Mg2IrPtCu4 in #139 by DFT (PBEsol) (remark: without LO-TO splitting) -> top optical phonon 336 cm⁻¹
Ti2Rh in #139 by hybrid DFT (HSE06) (remark: without LO-TO splitting) -> top optical phonon 372 cm⁻¹